Simulation summary

orthorhombic Rh₂GeSb in Pmc2₁ was studied in r²SCAN, where its electronic density of states near the Fermi level (within about 0.2 eV) equals 0.163 states/eV per atom. Within PET-OMat-S (machine-learned potential), Ge3SeTe2 in P3m1 is found to have a B_0 of 30 GPa.